{"compound": "C16H18ClN3O2", "space_group": "P-1, no. 2", "method": "r2SCAN with spin–orbit coupling", "spin splitting of the valence band [meV]": 0.00, "linear spin-splitting coefficient for holes [eV Å]": 0.00, "CB spin splitting [meV]": 0.00, "spin-splitting parameter α of the conduction band [eV Å]": 0.00}
{"compound": "MgAg4Al2", "space_group": "I4/mmm", "method": "r2SCAN meta-GGA", "400–700 nm absorption cross section per volume of a sphere in water in the small-particle limit [μm²/μm³]": 14, "700–1350 nm absorption cross section per volume of a sphere in water in the small-particle limit [μm²/μm³]": 4.6}
{"compound": "Ca8Pd2Zn", "space_group": "Cm, no. 8", "method": "r2SCAN meta-GGA", "avg. Bader charge (Ca) [e]": 1.09, "avg. Bader charge (Pd) [e]": -3.11, "avg. Bader charge (Zn) [e]": -2.50}
{"compound": "NaHg6In", "space_group": "Cmmm, no. 65", "method": "r2SCAN meta-GGA", "Hg 5d PDOS per atom integrated over occupied states": 10, "barycentre of the filled part of the Hg 5d band referenced to the Fermi energy [eV]": -7.25, "In 5s PDOS per atom integrated over occupied states": 1.9, "barycentre of the filled part of the In 5s band referenced to the Fermi energy [eV]": -4.70, "In 5p PDOS per atom integrated over occupied states": 2.4, "barycentre of the filled part of the In 5p band referenced to the Fermi energy [eV]": -3.35}
{"compound": "ScHfPt4Al2", "space_group": "P-6m2, no. 187", "method": "r2SCAN meta-GGA", "electric field gradient V_zz at Sc [×10²¹ V/m²]": -2.57, "EFG asymmetry (Sc)": 0.00, "modulus of the scandium nuclear quadrupole coupling e²Qq/h [MHz]": 13.7, "frequency of the uppermost Sc NQR line [MHz]": 2.93, "electric field gradient V_zz at Hf [×10²¹ V/m²]": -14.9, "EFG asymmetry (Hf)": 0.00}
{"compound": "K2ZrW3O12", "space_group": "R-3m", "method": "r2SCAN meta-GGA", "O 2p PDOS per atom integrated over occupied states": 4.9, "mean energy of the filled oxygen 2p states measured from the valence band edge [eV]": -2.17}
{"compound": "HfZnPN", "space_group": "R-3m, no. 166", "method": "HSE06 hybrid DFT", "theoretical smallest direct gap [eV]": 1.68, "theoretical fundamental gap including spin–orbit effects [eV]": 0.79, "theoretical minimum direct band gap with spin-orbit coupling [eV]": 1.63}
{"compound": "Cs2BiTe3", "space_group": "Cmcm, no. 63", "method": "r2SCAN+rVV10", "plasma frequency [eV]": 2.55, "rms Fermi velocity ⟨v_F²⟩^(1/2) [×10⁵ m/s]": 9.90, "λ × ρ_0 [×10⁻¹⁶ Ω m²]": 78.1, "minimum plasma frequency [eV]": 0.12, "Drude plasma energy (maximum over directions) [eV]": 4.40, "ρ × λ (best axis) [×10⁻¹⁶ Ω m²]": 26.2}